[r²SCAN+rVV10] clean TiN(100), reaction AlH3(NMe3) → AlH2(NMe3)* + H* (AlH3(NMe3) = trihydrido(trimethylamine)aluminium), 1.16 nm² supercell (remark: its electronic state is in doubt): atoms-in-molecules (AIM) charge of the reacting Ti atom at the transition state = 1.81 e, atoms-in-molecules (AIM) charge of the reacting Al atom at the transition state = 2.39 e, atoms-in-molecules (AIM) charge of the reacting H atom at the transition state = -0.57 e